DFT results

Formula, Symmetry, Functional, Remark, Energy of mixing from LaAlGe and LaPtGe in the I41md structure [meV/atom]
monoclinic La2AlPtGe2, Pc, LAK, doubtful: it includes the strain energy of another functional's geometry, 21.05